Task: estimate the r2SCAN meta-GGA result for Pt2Si/CdZnTe2 (110).
Answer: areal energy density of the interface 1.01 J/m^2

Q: What does r2SCAN+rVV10 give for hexagonal CdS (0001)A grown on rhombohedral Bi2Se3 (0001)?
A: The work of separation W_sep is 0.37 J/m^2, the minimum interfacial distance is 2.99 Å and the interface dipole (ID) is 0.40 eV.

Q: What does a dielectric-dependent hybrid with spin–orbit coupling give for NaTaO3/NaTa0.5Nb0.5O3 on SrTiO3(001)?
A: The valence band step from the second layer to the first layer is -0.116 eV, the calculated energy gap of the first layer is 4.452 eV and the calculated energy gap of the second layer is 3.915 eV.

Q: What does r2SCAN+rVV10 give for a film of Cr (110) on sinoite-structured Si2N2O (110) (remark: this method failed its lab check)?
A: The work of separation W_sep is 2.44 J/m^2, the adhesion energy W_ad (capped at twice the metal's surface energy) is 2.44 J/m^2 and the contact angle is 103 degrees.

Q: What does r2SCAN+rVV10 give for P31c Si3N4(10-10) on Fm-3m Pd(110) (remark: this method missed its lab check)?
A: The normal component of the film's electronic dielectric tensor is 4.07.

Q: What does r2SCAN+rVV10 give for Ia-3 Sc2O3(100) on F-43m GaN(100)?
A: The work of separation W_sep is 2.89 J/m^2, the minimum interfacial distance is 1.81 Å and the interface dipole (ID) is -0.99 eV.

Q: What does r2SCAN+rVV10 give for monoclinic MoO2 (010) grown on tetragonal YSi2 (001)?
A: The work of separation W_sep is 1.98 J/m^2, the minimum interfacial distance is 1.65 Å and the ΔΦ (film relative to the substrate) is 1.65 eV.

Task: estimate the r2SCAN+rVV10 result for Pca21 PtGeSe(010) on Fm-3m NiO(100).
Answer: work of separation W_sep 0.78 J/m^2, minimum interfacial distance 2.60 Å and interface dipole (ID) 0.33 eV

Task: estimate the r2SCAN with HSE06 band edges result for HfSi2/Si (001), with Zn segregation (remark: this method failed its lab check).
Answer: electron injection barrier 0.48 eV and hole injection barrier 0.64 eV

Task: estimate the r2SCAN meta-GGA result for a crystalline MoAlN2/a-HfSiO4 stack, with 2 O/nm² at the interface (remark: a learned potential made the glass; this method failed its lab check).
Answer: EWF 4.454 eV

Q: What does r2SCAN+rVV10 give for a bilayer of NbNi2Te3 (remark: this method failed a lab check: work of separation)?
A: The ideal work of separation is 0.356 J/m^2.

Task: estimate the r2SCAN+rVV10 result for rhombohedral KDyS2 (0001) grown on orthorhombic Bi2O2S (021).
Answer: work of separation W_sep 0.72 J/m^2, minimum interfacial distance 2.60 Å and interface dipole (ID) -2.42 eV